| formula | symmetry | theory | bulk modulus B$_0$ [GPa] |
|---|---|---|---|
| Al$_4$Ga$_3$SiSr$_2$ | No. 115 | MACE-MPA-0 (machine-learned potential) | 49 |